Calculated properties

With r2SCAN ΔSCF on r2SCAN+rVV10 geometries, we obtain for a Ru atom (bonded to 4 O) of intact adsorbed RuO4 on (0001) surface of ruthenium with every fcc hollow occupied by one hydrogen atom (0.99 nm⁻² coverage) (remark: its lab check passed, but had no case like this; at best metastable, as a reacted form is lower; less sure for a transition metal in a compound) a Ru 3d5/2 core-level binding energy relative to E<sub>F</sub> (calibrated against one experimental peak) of 283.49 eV, a Ru 3d5/2 core-level shift with respect to the substrate line of 3.49 eV, a Ru 3d5/2 BE shift from the substrate line (initial-state part only) of 3.41 eV and a final-state component of the Ru 3d5/2 CLS (referenced to the substrate line) of 0.08 eV.
Calculations on a surface Ru atom (bonded to 6 Al and 4 Ru, and to Si and I of the adsorbate; 0.2 Å above the adsorbate-free surface's top heavy atom) beside reacted SiH2I2 (split into SiH (on Ru), H (on Ru), I (on Ru) and I (on Al and Ru)) on clean RuAl(110) (1.00 nm⁻² coverage) with PBEsol ΔSCF on r2SCAN+rVV10 geometries (remark: its lab check passed, but had no case like this; its calibration, in a metal, may not carry over; other products may be lower) yield a Ru 3d5/2 core-level binding energy relative to E<sub>F</sub> (calibrated against one experimental peak) of 279.07 eV.